Computed values

formula & symmetry & system & functional & remark & result & measured \\
\hline
Er3 Ga1 O1 & No. 221 & - & LDA & - & net magnetic moment μ 1.43 μ_B/atom & - \\
As1 Bi1 Pb1 S5 & No. 2 & - & PBEsol & - & incompressibility 25 GPa & - \\
ramsdellite-type TiO2 & - & +3% uniaxial strain parallel to [010] & HSE06 & - & calculated energy gap 4.04 eV & unstrained TiO2 (anatase, I41/amd): band gap 3.18 eV \\
Al2 Lu1 O6 Y1 & No. 164 & - & PET-MAD-S 1.6 (machine-learned potential) & - & average volume per atom 11.5 Å³ per atom & - \\
β-BeO & - & +3% (100) biaxial strain & SCAN & - & electron effective mass m* 0.56 m0 & - \\
Ba3 Nb1 O9 Sr1 Ta1 & No. 156 & - & HLE17 & - & calculated minimum direct energy gap 3.478 eV & - \\
Co1 Pt7 & No. 139 & - & WC & not the ground state & net magnetic moment μ 0.00 μ_B/atom & - \\
S2 Sc2 Te1 & No. 71 & - & r2SCAN & - & electron effective mass m* 0.72 m0 & - \\